When copper on the gallium site in beta-gallium(III) oxide [C2/m] (Ga sublattice position coordinated by 6 O atoms, mean separation 2.00 Å, total spin magnetization 2 μB (charge state 0), 1 μB (charge state -1)) is calculated with HISS (remark: such values missed their lab check), the PL band width W(0 K) for electron capture by the 0 state is 0.59 eV.

We ran r²SCAN + one-dimensional multiphonon theory with HSE06 coupling on a vacancy of Zn in wurtzite ZnO [P63mc] (net spin 1 μB at charge -1 and 0 μB at charge -2) (remark: such values missed their lab check badly, and real capture can be far faster) and found that its electron capture cross section by direct multiphonon emission at 300 K for the defect in charge state -1 is 1.9e-19 cm².

We ran transition-state theory on optB88-vdW//r²SCAN+rVV10 on HfCl4 adsorbed on a full inhibitor layer of benzotriazole (bound by benzotriazole + NH2* → C6H4N3* + NH3; 3.4 per nm²), less one molecule per cell, on non-crystalline Si3N4 with 4.3 surface NH2 and 4.3 surface NH per square nanometer (1.16 nm² surface unit cell) (remark: not checked against measurements; one patch of a glass that a learned potential made; the slab has a lower form; with estimated vibrations) and found that its molecular desorption activation energy from the local Arrhenius slope at 250 °C is 1.39 eV, its common logarithm of k_des in s⁻¹ for the molecularly adsorbed species leaving intact at 150 °C is 2.2, its common logarithm of k_des in s⁻¹ for the molecularly adsorbed species leaving intact at 250 °C is 5.4 and its common logarithm of k_des in s⁻¹ for the molecularly adsorbed species leaving intact at 350 °C is 7.5.

When the reaction OH(surface) + HCl(g) → Cl(surface) + H2O(g) on amorphous HfO2 with 6.7 OH per nm², after replacing 5.0 OH per nm² by Cl (1.20 nm² cell) is calculated with HSE06//r²SCAN+rVV10 (remark: not checked against measurements; a rebuilt layer, which a real surface needn't reach; one patch of a glass that a learned potential made), the average reaction energy from zero to this coverage is -0.25 eV and the mean energy change of the reaction on going from 3.3 nm⁻² to this coverage is 0.03 eV.

We ran HSE06 on r²SCAN geometries on a Ga atom (bonded to 4 O; 3.82 Å from the defect) at interstitial H (charge -1; as H on metal; nearest metals In at 1.9 Å, In at 1.9 Å, Ga at 2.8 Å, Ga at 2.9 Å and In at 3.2 Å) in amorphous multicomponent oxide with In, Ga and Zn cations in a mole ratio of 4:2:3 (remark: such values missed their lab check; a learned potential made the glass; usually not the lowest form at this charge) and found that its ⁷¹Ga QCC (C_Q) is -13.3 MHz.

We ran r²SCAN+rVV10 on (Al, Ta) co-doped rutile TiO2 with 1 Al and 1 Ta on Ti sites in 8 formula units (lowest-energy ordering identified, epitaxial (110) film strained biaxially by +2%, P1, parent rutile axes with a ≤ b) (remark: not checked against measurements; for one orientation of the dopants; the cell is polar, so this may be a frozen ferroelectric's response; undoped rutile TiO2 comes out much too soft; includes local shifts around the defects) and found that its polarization estimated from nominal ionic charges is 10.7 μC/cm².

When a free-standing (100) slab, 1.95 nm thick, of IrAl [Pm-3m] (13-atomic-layer slab with two Al-terminated surfaces) is calculated with r²SCAN (remark: the relaxation wasn't fully converged; magnetic here, unlike the bulk, perhaps spuriously), the electronic density of states at the Fermi energy, N(EF) is 0.195 states/(eV atom).

When TaI_ad on N-term. ε-TaN(10-11) is calculated with r²SCAN+rVV10//rev-vdW-DF2 (remark: the same calculation in rev-vdW-DF2 missed its lab check), the formation energy with Ta(s), HI(g) and H2(g) as reference states is -1.43 eV.

We ran RPBE//rev-vdW-DF2 on Co(CO)2(NO) adsorbed on Co(0001) (remark: the same calculation in rev-vdW-DF2 missed its lab check; some starts fell apart, so it may be short-lived) and found that its formation energy referenced to solid Co and gas-phase CH4, H2O, NH3 and H2 is 5.90 eV.

When the K interstitial defect in hydrogenated a-C with 36 at.% H (net charge 0, mean of the cells) is calculated with PBEsol on r²SCAN geometries (remark: not checked against measurements; the glass is a bond-switching model; charge or spin leaves the guest in some cells; an electronic state is unsure), the migration barrier over 10 Å from the lowest-energy site is 1.39 eV.

When the reaction Ni(dmap)2* + O* → Ni(CH3N(CH3)CH2C(CH3)O)(dmap)* + OH* on Ni(111) (dmap: 1-dimethylamino-2-propoxide) is calculated with rev-vdW-DF2 (remark: this method missed its lab check), the barrier height from the separately adsorbed reactants is 1.35 eV.

We ran r²SCAN+rVV10 on Hf0.5Zr0.5O2 (polar orthorhombic, No. 29) doped with Gd and Ta on 12.5% and 12.5% of the cation sites respectively (zero stress, single Hf12Zr12Gd4Ta4O64 SQS, single domain, axis 1 ∥ long axis, axis 3 ∥ P (fluorite reference)) (remark: not checked against measurements) and found that its piezoelectric strain constant d33 is -3.3 pm/V, its piezoelectric strain constant d31 is -4.1 pm/V, its piezoelectric strain constant d32 is -2.2 pm/V, its piezoelectric strain constant d15 is -3.4 pm/V, its piezoelectric strain constant d24 is 8.7 pm/V and its d33,f (clamped film, along c) is -5.27 pm/V.